{"formula": "Nb3WMo6", "sg": "Amm2, orthorhombic", "xc": "r2SCAN+SOC", "remark": "doubtful: it includes the strain energy of another functional's geometry", "W2Mo3–Nb2Mo3 mixing energy (I4/mmm endmembers as reference) [meV per atom]": -13.16}